MnFe2Co (Pmm2) was studied in DFT-PBEsol, where its mean atomic volume equals 10.8 Å³/atom.

ScAsO4 (#14) was studied in SevenNet-l3i5 (machine-learned potential), where its mean atomic volume equals 10.7 Å³/atom.